Ti4ZnGeC2 (space group P-6m2), (11-20) surface, 6.1 Å film by DFT-HSE06 => calculated E_gap 0.0 eV
ZrGeO4 (space group C2/c), Hf substituting for Zr, 1 in 4 by DFT-HSE06 => calculated largest Eg near the Fermi energy 5.836 eV, calculated highest occupied to lowest unoccupied eigenvalue gap 5.836 eV
S5SeSn4Te2 (space group Pm), substitutional Cl impurity at the S site (ClS) (site 5 of 5), 1 in every 10 substituted by r2SCAN+D3(BJ) => a 6.605 Å, length of lattice vector b 3.821 Å, unit cell dimension c 12.37 Å, average nearest-neighbor distance at the 3-coordinate dopant site 2.813 Å, volume change per atom 1.401 %
Ru2Co3Al5 (space group P4/mmm), neutral Co vacancy (14-fold site), 40-atom cell, from the pure elements by DFT-r2SCAN => ΔEf 1.4 eV